Simulation summary

With PBE+D3(BJ), we obtain for tetragonal AuBi (P4/nmm) (with the lattice vectors of InBi) an average nearest-neighbor distance of 2.924 Å and a ⟨dNN⟩ (Au site, 8-fold coordination) of 3.198 Å.